First-principles data

SiH(NMe2)3 adsorbed on α-cristobalite SiO2(101) with 4.9 F per nm², molecularly adsorbed at 0.61 per nm² by r2SCAN+rVV10 => closest nonbonded contact between adsorbate H and surface F 2.48 Å
monoclinic hafnium oxide, Y_Hf–N_O complex, charge -1, spin 1/2, on the O site with 4 Hf at a mean 2.20 Å, about C1 symmetry, nucleus: Hf with 6 O at 2.04 to 2.30 Å and 1 N at 2.15 Å, 2.15 Å from the atom with the most spin by r2SCAN on HSE06 geometries (remark: this charge is never the stable one) => Voronoi spin population of the atom -0.006 electrons
4H-SiC(0001), with one H on each top Si atom, etch step (*C)3Si• + NF3(g) → (*C)3SiF + NF2(g) (the dangling bond taking F from NF3), 0.98 nm² cell by r2SCAN+rVV10 (remark: on the hexagonally stacked one of this polytype's two terraces) => ΔE_ZPE, adsorbed reactant to TS -0.04 eV, zero-point vibrational energy (ZPVE) contribution to the transition state energy relative to isolated reactants -0.03 eV, ZPE correction to the reactant adsorption energy 0.01 eV, zero-point energy correction to the reaction energy from separated reactants to separated products -0.02 eV
rhodium [Fm-3m], W solute atom at the (111) surface, W dopant occupying a surface Rh lattice site in the middle of the terrace, one dopant per 8.0 Å step length, non-reconstructed (332) vicinal slab, 12.3 Å terraces, close-packed B-step with a triangular microfacet by LDA on rescaled PBEsol geometries => local magnetic moment on W 0.0 μB
clean Cu(111) surface, surface Cu atom (bonded to 9 Cu, and to Mo of the adsorbate; 0.1 Å below the adsorbate-free surface's top heavy atom; Cu-Cu 2.42 to 2.58 Å, Cu-adsorbate Mo 2.39 Å) beside the adsorbed product of the step MoO2Cl2 → MoOCl2* + O*, areal coverage of 1.14 per square nanometer by r2SCAN on r2SCAN+rVV10 geometries (remark: not fully relaxed in its magnetic state; the product may have lower forms) => ground-state QTAIM charge of Cu -0.21 e, Bader charge of Cu with the core hole (hole charge included) 0.29 e
perovskite SrTiO3 with 1 Na for Sr and 1 Ta for Ti in 8 formula units, one quasi-random cell, stress-free, space group Cm, pseudocubic axes a ≤ b ≤ c by r2SCAN+rVV10 (remark: not checked against measurements; the cell is polar, so this may be a frozen ferroelectric's response; omits the quantum motion that keeps real SrTiO3 non-polar; includes local shifts around the defects) => ionic contribution to the polarization based on formal charges 13.3 μC/cm2
zinc blende GeSi [F-43m], Rh_Ge, ordered host, defect in charge state 0, spin 2S = 1 by HSE (remark: rough, as its electronic state depends on the k-points) => minimum principal value of the onsite force-constant tensor Φii of the rhodium atom 13.3 eV/Å², middle eigenvalue of the on-site force-constant matrix of Rh 13.3 eV/Å², on-site force constant of Rh along the stiffest direction 16.4 eV/Å²
MoO2F2 adsorbed on B-precovered Mo(110) with 23.2 B atoms per nm², in-plane cell area 1.12 nm² by r2SCAN+rVV10//rev-vdW-DF2 (remark: the same calculation in rev-vdW-DF2 missed its lab check on clean surfaces) => ΔE_ads (negative for stable adsorption) -1.98 eV
gaseous Pt(CH3C(O)O)(CH3)3 by ωB97X-D3(BJ) => electric dipole magnitude 0.41 D
atomic I adsorbed on Al-terminated D023-ZrAl3(110) by optB88-vdW//rev-vdW-DF2 (remark: the same calculation in rev-vdW-DF2 missed its lab check) => ΔE_ads (negative for stable adsorption) -3.10 eV, energy of formation from HI(g) and H2(g) -2.03 eV
P6₃mc phase of GaN with 1.39% of its nitrogen atoms replaced by antimony (6.1×10²⁰ cm⁻³), periodically repeated neutral dopants, lattice constants fixed at the undoped r2SCAN values, no SOC by TASK on r2SCAN geometries (remark: not checked against measurements) => impurity scattering potential for electrons (rms matrix element times cell volume) at q = 0.40 Å⁻¹ and 0.65 eV from the conduction band edge 57 eV Å³
NbC [Fm-3m], Rh migration by the vacancy mechanism, on Nb's site, paired with a vacancy of Nb by PBEsol on r2SCAN geometries (remark: the same calculation in r2SCAN missed its lab check; the ideal crystal is unstable in this method) => Ea for diffusion at constant cv 4.36 eV